Simulation summary

Formula  Space group  Method  IPA optical dielectric constant  Spread of the absorption onset energy E$_{onset}$ between polarisations [eV]  Theoretical optical absorption edge minus bandgap [eV]
NbNBr$_2$  Imm2  an independent-particle absorption spectrum (r2SCAN+D4, shifted to HSE06's gap)  5.23  0.62  0.27